Calculations on a surface Hf atom (bonded to 3 O and 4 F, and to F of the adsorbate; 2.2 Å below the adsorbate-free surface's top heavy atom) beside intact adsorbed MoF6 on fluorinated monoclinic HfO2(-111), with 18.3 F per nm² (coverage 0.76 per nm²) with r²SCAN ΔSCF on r²SCAN+rVV10 geometries (remark: its lab check passed, but had no case like this; the surface is metastable, as it has a lower form; a bond of the surface opens; less sure for a transition metal in a compound) yield a hafnium 4f7/2 core-electron binding energy shift (ΔCEBE) from the same level in the substrate of 1.09 eV, an initial-state contribution to the Hf 4f7/2 core-level shift relative to the substrate peak of 0.83 eV and a final-state contribution to the Hf 4f7/2 core-level shift relative to the substrate peak of 0.26 eV.